[r²SCAN] monoclinic HfO2, N at the O position adjacent to In at the Hf position, charge +4, at a 3-fold site of O, C1 symmetry, local vibrational mode: the 2nd highest of 3, mainly a stretch of O-N (remark: the structure may be metastable in r2SCAN): kinetic energy distribution (KED) fraction for the N atom in the defect = 0.63, modal KE fraction (O neighbour, 1.29 Å from defect N) = 0.34
[HSE] InGaZnO4 [#10], interstitial H adjacent to a Zn-on-Ga antisite defect, cation-ordered structure, lowest-energy configuration for each charge state (remark: the supercell may bias an open shell's anisotropy; not checked against measurements): ε(+1/0) − E_VBM at ΔV/V = -1.5% (hydrostatic) = 0.112 eV, ε(+1/0) − E_VBM at ΔV/V = +1.5% (hydrostatic) = 0.206 eV, ε(+1/0) − E_VBM at -2% biaxial (001) strain = 0.203 eV, ε(+1/0) − E_VBM at +2% biaxial (001) strain = 0.093 eV, (+1/0) charge transition level above the VBM at -1% strain under uniaxial stress along [100] = 0.169 eV, (+1/0) charge transition level above the VBM at +1% strain under uniaxial stress along [100] = 0.148 eV
[ωB97M-V without VV10//ωB97X-D3(BJ)] gaseous SiF(NMe2)2, name: bis(dimethylamido)fluorosilicon (remark: not checked against measurements): isotropic static electronic polarizability = 14.8 Å³
[DD-PBE0 on HSE06 geometries] rutile SnO2, C at the O position, charge -1, spin 1/2, about C2v symmetry, nucleus: C with 3 Sn at 2.06 to 2.08 Å, part of the defect and with the most spin: isotropic HFCC for ¹³C = 87.4 MHz, dipolar ¹³C hyperfine coupling constant T (A∥ = a_iso + 2T) = 71.7 MHz, Voronoi spin population of the atom = 0.884 electrons
[DD-RSH-CAM] wurtzite CdS [P63mc], Si on S's site: (4+/2+) defect level above the top of the valence band = 1.17 eV, (4+/2+) defect level below the bottom of the conduction band = 1.64 eV, (2+/0) defect level above the top of the valence band = 1.59 eV, (2+/0) defect level below the bottom of the conduction band = 1.22 eV, (0/-) defect level above the top of the valence band = 2.00 eV, (0/-) defect level below the bottom of the conduction band = 0.81 eV
[B3LYP-D4/C-PCM] second intermediate minimum along the reaction coordinate for Si–N scission by HF in the water-solvated silicon nitride model cluster Si(NH2)2(OH)-N(SiH3)2, 3 further explicit waters, etchant at 1 mol/L, associative path; at this point: adduct: Si–N distance to the leaving group = 1.744 Å, length of the new Si-F bond = 1.649 Å, new bond–leaving group bond angle = 114 °
[ωB97M-V/C-PCM//B3LYP-D4] the aqueous oxidation of the Ge-H bond of Ge(GeH3)2F-H (a cluster model of germanium) by peracetic acid, 3 further explicit waters, etchant at 1 mol/L, multistep oxidation (remark: this method missed its lab check; probably too high, as this functional overestimates saddles with a long O-O bond): Gibbs energy of the second transition state relative to the separated reactants (Ge-O forms, H-O forms, Ge-H breaks, Ge-O breaks and O-O breaks, 25 °C) = 130.9 kJ/mol
[HSE] α-Al2O3 [R-3c], interstitial Cu, charge 0, spin 1/2, about C1 symmetry, nucleus: Al with 5 O at 1.79 to 2.21 Å and 1 Cu at 2.12 Å, with the most spin (remark: this charge is never the stable one; the isotropic part lacks core polarization): ²⁷Al Fermi contact coupling A_iso = 1170 MHz, ²⁷Al anisotropic hyperfine constant b (A∥ = a + 2b) = 30.0 MHz
[rev-vdW-DF2] CHCCHCC on the mixed aluminum/cobalt-terminated CoAl (110) surface (remark: this method missed its lab check): formation energy with CH4(g) and H2(g) as reference states = 5.97 eV
[DD-PBE0 on HSE06 geometries] beta-Ga2O3, O interstitial adjacent to an O interstitial, charge -1, spin 1/2, about Ci symmetry, nucleus: Ga with 6 O at 1.93 to 2.13 Å, 2.6 Å from the atom with the most spin, mean of 2 alike (remark: this charge is never the stable one): nuclear quadrupole coupling constant (NQCC) of gallium-69 = 14.8 MHz, Voronoi spin population of the atom = -0.002 electrons
[r2SCAN+rVV10] single Si adatom on bare C54-TiSi2(001) (remark: the thin slab distorts; the surface is metastable, as it has a lower form): minimum adatom–Si distance at the TS of the lowest-barrier hop = 2.25 Å, perpendicular height at the transition state for the most favourable hop, referenced to the clean surface's highest atom = 1.75 Å, Bader charge at the saddle point of the lowest-barrier hop = -0.06 e, unsigned Hirshfeld spin moment of the adatom in the transition state for the easiest hop = 0.00 μB
[r2SCAN+rVV10] bare ruthenium(0001), bis(ethylcyclopentadienyl)ruthenium adsorbed on a full inhibitor layer of bis(dimethylamino)dimethylsilane (bound by SiMe2(NMe2)2 → SiC6H17N2* + ½ H2; 1.9 per nm²), less one molecule per cell,, cell footprint 1.57 nm²: shortest distance from the molecule's H to the surface's Ru = 2.92 Å, z-position of the precursor Ru relative to the top heavy atom of the undisturbed layer = 0.3 Å, sum of the Bader net atomic charges over the adsorbed molecule = -0.09 e
[ωB97X-D3(BJ)] gaseous P(CF3)2, name: bis(trifluoromethyl)phosphorus: zero-point vibrational energy = 0.798 eV
[r²SCAN] non-crystalline In-Ga oxide of metal composition In:Ga = 1:5, O atom (bonded to 1 In and 2 Ga; 3.08 Å from the defect) at an O vacancy (charge 0; the missing O was bonded to 4 Ga; nearest metals Ga at 1.3 Å, Ga at 1.6 Å, Ga at 2.3 Å, Ga at 2.3 Å and Ga at 3.4 Å) (remark: not checked against measurements; a learned potential made the glass; with the core hole its sign may differ): initial-state O 1s core-level binding energy shift relative to the O average in the defect-free film = -0.18 eV, O 1s binding energy shift in the initial-state approximation, relative to the same atom without the defect = 0.10 eV
[ωB97M-V/SMD//B3LYP-D4 with 12 explicit outer waters and a learned potential's vibrations] the aqueous conversion of [HfCl(OH)2(H2O)4]⁺ (pentagonal bipyramidal, singlet) to [HfCl(OH)2(H2O)3]⁺ (octahedral, singlet), balanced by liquid water (remark: not checked against measurements; unsure by about 10 kJ/mol): change in standard Gibbs free energy at 25 °C = 24.0 kJ/mol
[PBEsol on r2SCAN+rVV10 geometries] a vacancy of O at the 180° domain wall on (100) in tetragonal PbTiO3, with a and b clamped to SrTiO3, charge +2, defect at (0.5, 0.5, 0) of the non-polar parent's cell, one defect per 145 Å² of wall, wall moving held flat (remark: not checked against measurements; uncorrected for its images' field, which can attract the wall): activation energy of the single wall step that crosses the defect, taken in the easier direction = 0.477 eV, barrier to the wall stepping through the defect in the less favorable direction = 0.477 eV, highest overall energy barrier for domain-wall motion past the defect in the easier direction = 1.051 eV, overall activation energy for the domain wall to cross the defect, harder direction = 1.052 eV
[B3LYP-D4/C-PCM] H3PO4-assisted hydrolysis of the Si–N bond in the silicon nitride cluster model Si(OH)3-NHSi(OH)3 in aqueous solution, associative attack at 1 molar etchant, with 3 more water molecules included explicitly (remark: this method missed its lab check; ωB97M-V's Si-N barriers are far below those from measured etch rates): Gibbs free energy increase at 25 °C between the two points that define the ωB97M-V barrier = 35.2 kJ/mol
[r2SCAN+rVV10] α-cristobalite SiO2(101) with 4.9 single silanols per nm², reaction O-H* + SiMe3(OMe) + H2O → O-SiMe3* + MeOH + H2O (first ligand exchange), 1.63 nm² cell (remark: not checked against measurements): energy of co-adsorbing both molecules ahead of reaction (negative when bound) = -1.57 eV, net reaction energy including product desorption, from separated reactants to separated products = -0.37 eV, reaction energy at the most stable site found, from separated reactants to separated products = -0.45 eV, energy of reaction from isolated reactants to adsorbed products, before any product desorbs = -1.56 eV, total desorption energy of the two gaseous products = 1.19 eV
[r²SCAN] Pt2Si [#139], Si-on-Pt antisite defect: ΔV_rel, 96-site supercell = 0.4 Å³, Bader charge on the Si antisite = 0.40 e
[PBEsol on r2SCAN+rVV10 geometries] 180° DW on (21-30) in wurtzite-type Zn0.667Mg0.333O, IDB* model, kink interval 2½ cells, step mechanism: kink motion, random configurations: 1, sites: 216 (remark: not checked against measurements): domain wall energy per unit area = 172 mJ/m²
[HSE] polar orthorhombic (Pca21) Hf0.5Zr0.5O2 with Gd on 12.5% of the cation sites and Ta on 12.5% of the cation sites, at zero stress, single quasirandom Hf12Zr12Gd4Ta4O64 supercell without domain walls, tensor axes: 1 long axis, 3 along P (P = 0 in fluorite) (remark: not checked against measurements): piezoelectric strain coefficient d33 = -2.6 pm/V, piezoelectric strain coefficient d31 = -8.9 pm/V, piezoelectric strain coefficient d32 = -1.7 pm/V, piezoelectric strain coefficient d15 = -6.3 pm/V, piezoelectric strain coefficient d24 = 7.2 pm/V, effective piezoelectric coefficient d33,f of a clamped film along c = -4.91 pm/V
[r2SCAN + T-matrix and Boltzmann transport] zinc-blende InP [#216], Zr at the In position, 1×10²⁰ cm⁻³ of defects in the +1 charge state, neglecting phonon-carrier scattering (remark: this method missed its lab check on dopants that give free carriers; the defect's scattering is probably a little low): average phonon-defect scattering rate at 0.5 THz = 0.063 ns⁻¹, average phonon-defect scattering rate at 1 THz = 1.5 ns⁻¹, average phonon-defect scattering rate at 1.5 THz = 13 ns⁻¹, average phonon-defect scattering rate at 2 THz = 34 ns⁻¹, average phonon-defect scattering rate at 3 THz = 46 ns⁻¹
[r²SCAN] CuAl2 [#140], vacancy-assisted In migration, substituting for Al, as a complex with a vacant Al site: magnetic moment of In at the transition state = 0.0 μB, relaxation volume ΔV_rel at the transition state = 8.1 Å³, shortest In-Cu interatomic distance at the saddle point = 2.48 Å, shortest In-Al interatomic distance at the saddle point = 2.71 Å
[r²SCAN] hexagonal La2O3, O interstitial adjacent to interstitial H, charge state +1, at the O site with 6 La neighbors at 2.73 Å (remark: such values missed their lab check, which had only other elements): La 3d binding energy shift relative to defect-free bulk in the initial-state approximation (single atom 4.4 Å from the defect centre) = 0.09 eV
[r2SCAN+rVV10 with PBEsol's Born charges and ε∞] Ruddlesden-Popper Sr5Ti4O13, (001) film at 0% biaxial strain, space group Ccce, the ideal Ruddlesden-Popper cell's axes a ≤ b, single domain at 0 K and fixed strain (remark: this method missed its lab check; functionals disagree on whether it's polar): smallest eigenvalue of the static dielectric tensor = 48.4, middle principal value of the diagonalised static permittivity tensor = 530, largest eigenvalue of the static dielectric tensor = 610
[ωB97X-D3(BJ)] gaseous PdO(OH), name: hydroxooxopalladium: shortest centre–ligand Pd–O bond distance = 1.765 Å, longest center-to-ligand Pd–O distance = 1.905 Å, θ(O–Pd–O) = 178 °
[rev-vdW-DF2//r2SCAN+rVV10] originally clean (10-10) surface of β-Si3N4 after replacement of 2 N with 3 O per site at a site density of 6.0 nm⁻², reaction 2 N(surface) + 3 H2O(g) → 3 O(surface) + 2 NH3(g), simulation cell with a 1.32 nm² cross-section parallel to the surface (remark: not checked against measurements; the slab may be too thin): mean reaction energy between zero coverage and this coverage = -5.06 eV, mean differential reaction energy over the coverage step from 4.5 per nm² to this coverage = -1.84 eV
[GGA-PBEsol] tetragonal (P42/nmc) ZrO2 with La on 6.25% of the cation sites and Ta on 6.25% of the cation sites, clamped to the polar phase's (001) plane at +2% biaxial strain, in its own lowest orientation, one quasi-random Zr28La2Ta2O64 cell (remark: the same calculation in r2SCAN+rVV10 missed its lab check; the tetragonal cell is distorted, and is tetragonal only on average): average clamped static dielectric constant = 48.2, static relative permittivity perpendicular to the film plane, strain held fixed, 4-fold axis lying in the plane = 52.5, smallest eigenvalue of the static ε_r tensor at zero strain change = 22.2, intermediate principal static dielectric constant at constant strain = 51.2, highest principal static relative permittivity at constant strain = 71.1
[PW6B95-D3(BJ)//ωB97X-D3(BJ)] the reactant complex of the gas-phase reaction MoCl5 + cyclo[OSiH2OSiH2OSiH2OSiH2] → Mo(OSiH2OSiH2OSiH2OSiH2Cl)Cl4, doublet; second reactant: a molecular model of a siloxane ring of four Si; surface modeled: silica (remark: not checked against measurements): H − H(separated reactants) at 298 K = -44.1 kJ/mol
[r2SCAN ΔSCF on r2SCAN+rVV10 geometries] clean (111) surface of iridium, C atom (bonded to H and 2 C, and to Ir of the surface; one of 2 alike) of intact adsorbed MgCp2, surface coverage 0.98 nm⁻² (remark: its lab check passed, but had no case like this; partly dissociated, with a bond stretched by over 18%): BE(C 1s) relative to the Fermi edge with single-line experimental calibration = 283.94 eV
[r²SCAN] interfacial Al at coincident Mo(110)/TiN(001), substituting on the most open Mo site, one solute atom per 0.84 nm², matched at 12:10 surface cells, rotated by 26.2°, TiN strained by -1.9% and -4.1% (remark: not checked against measurements; an idealized interface, with no sites tried inside the TiN): solute segregation energy, referenced to a substitutional site in bulk Mo (negative values favour segregation) = 0.34 eV
[B3LYP-D4/C-PCM] aqueous cleavage of the Si-N bond of Si(NHSiH3)3-NH2 (a cluster model of silicon nitride) by HO2⁻ (keeping its O-O bond), associative attack at 1 molar etchant, with 3 more water molecules included explicitly (remark: this method missed its lab check; ωB97M-V's Si-N barriers are far below those from measured etch rates): Gibbs free energy increase at 25 °C between the two points that define the ωB97M-V barrier = 60.6 kJ/mol